Within optB88-vdW//rev-vdW-DF2, Al(iPr-amd)Cl2 adsorbed on Al/Cu-terminated θ-CuAl2(101) (iPr-amd: N,N'-diisopropylacetamidinate) (remark: the same calculation in rev-vdW-DF2 missed its lab check) is found to have an adsorption energy E_ads (negative = bound) of -1.24 eV and an E_form (ref. Al(s), CH4(g), NH3(g), HCl(g), H2(g)) of 1.40 eV.
Within RPBE//rev-vdW-DF2, Ir(100) with adsorbed CH3 (remark: the same calculation in rev-vdW-DF2 missed its lab check) is found to have an adsorption energy E_ads (negative = bound) of -1.74 eV and a formation energy relative to CH4(g) and H2(g) of 0.63 eV.
Within rev-vdW-DF2, IrCl3 adsorbed on Si-terminated IrSi(011) (axes b < a < c) precovered with 3.8 N(CH3)2 per nm² (1.57 nm² cell) (remark: this method missed its lab check on clean surfaces; the layer rearranges into a higher form than its reference, and a lower one may exist; an adsorbed state may be short-lived; it may split as it lands) is found to have an adsorption energy E_ads (negative = bound) of -4.14 eV.
CO on anatase TiO2(001) after fluorination, bearing 4.7 terminal F per square nanometre (coverage 0.78 per nm², intact) was studied in rev-vdW-DF2//r²SCAN+rVV10 (remark: not checked against measurements; the real surface's reconstruction is left out), where its adsorption energy (negative if bound) equals -0.17 eV.
TiCl4 on Al-terminated Al3Ti(110) with 5.7 preadsorbed C2H5 per nm² (1.4 nm² cell) was studied in RPBE//rev-vdW-DF2 (remark: the same calculation in rev-vdW-DF2 missed its lab check on clean surfaces), where its adsorption energy E_ads (negative = bound) equals 0.27 eV.
IrF6 on the Al/Ir-terminated (110) surface of IrAl at an initial F coverage of 9.8 atoms nm⁻² (1.02 nm² cell) was studied in optB88-vdW//rev-vdW-DF2 (remark: the same calculation in rev-vdW-DF2 missed its lab check on clean surfaces; the surface itself rearranges; an adsorbed state may be short-lived; it may split as it lands; the layer has a lower arrangement that the search missed; the search may have missed a lower arrangement of the layer; may include a further rebuilding of the surface), where its adsorption energy E_ads (negative = bound) equals -5.40 eV.
EtOH adsorbed on fluorinated wurtzite ZnO(0001), with 5.6 bridging F per nm² (coverage 0.92 per nm², intact) was studied in ωB97M-V//r²SCAN+rVV10 (remark: not checked against measurements; the slab has an unscreened polarization field; a bond of the surface opens), where its adsorption energy (negative if bound) equals -1.31 eV.
Hdmap adsorbed on Al/Cu-terminated η2-CuAl(001) (axes b < c < a) (Hdmap: 1-dimethylamino-2-propanol) was studied in rev-vdW-DF2 (remark: this method missed its lab check), where its adsorption energy E_ads (negative = bound) equals -1.50 eV and its ΔE_f [CH4(g)/H2O(g)/NH3(g)/H2(g) reference] equals 3.01 eV.
C2H4/RuAl(110) with mixed Al/Ru termination was studied in r²SCAN+rVV10//rev-vdW-DF2 (remark: the same calculation in rev-vdW-DF2 missed its lab check; the slab's lower magnetic state isn't used), where its adsorption energy E_ads (negative = bound) equals -1.56 eV and its formation energy relative to CH4(g) and H2(g) equals 1.06 eV.
Within rev-vdW-DF2//r²SCAN+rVV10, SF6 adsorbate on F-modified α-cristobalite SiO2(101) (F: 4.9 nm⁻²) (coverage 0.61 per nm², intact) (remark: not checked against measurements) is found to have an adsorption energy (negative if bound) of -0.19 eV.
Within r²SCAN+rVV10//rev-vdW-DF2, Mo((CH3)3CN)2(N(CH3)2)2 adsorbed on Mo(110) precovered with 9.1 CO per nm² (1.75 nm² cell) (remark: the same calculation in rev-vdW-DF2 missed its lab check on clean surfaces) is found to have an adsorption energy E_ads (negative = bound) of -1.45 eV.
NH3 adsorbed on Ru(0001) already carrying 9.8 CO adsorbates per square nanometre (1.02 nm² cell) was studied in optB88-vdW//rev-vdW-DF2 (remark: the same calculation in rev-vdW-DF2 missed its lab check on clean surfaces), where its adsorption energy E_ads (negative = bound) equals -1.68 eV and its change in E_ads with respect to the pristine surface (positive = less strongly bound) equals -0.52 eV.
Within ωB97M-V//r²SCAN+rVV10, adsorption structure of OH on bare, non-hydroxylated m-ZrO2(001) (coverage 0.93 per nm², intact) (remark: not checked against measurements; the surface is metastable, as it has a lower form; a bond of the surface opens) is found to have an adsorption energy (negative if bound) of -2.40 eV.
AlMe2(OiPr) adsorbed on GaN(0001), with NH2 on three in four of the top Ga atoms and NH3 on the rest (coverage 0.95 per nm², intact) was studied in rev-vdW-DF2//r²SCAN+rVV10 (remark: not checked against measurements; the slab has an unscreened polarization field; counts from the monomer, though the vapour can be largely dimers), where its adsorption energy (negative if bound) equals -1.28 eV.
Within optB88-vdW//rev-vdW-DF2, SiH2I2 adsorbed on Si/Ti-terminated Ti5Si3(0001) (remark: the same calculation in rev-vdW-DF2 missed its lab check; the program warned about an electronic state; an adsorbate has partly split; some starts fell apart, so it may be short-lived) is found to have an adsorption energy E_ads (negative = bound) of -3.12 eV and a formation energy w.r.t. HI(g) + SiH4(g) + H2(g) of -4.48 eV.
Within rev-vdW-DF2//r²SCAN+rVV10, O3 on As-S-dimer-terminated GaAs(100) with (2×2) periodicity (coverage 0.78 per nm², intact) (remark: not checked against measurements; at best metastable, as a reacted form is lower in r2SCAN+rVV10) is found to have an adsorption energy (negative if bound) of -1.32 eV.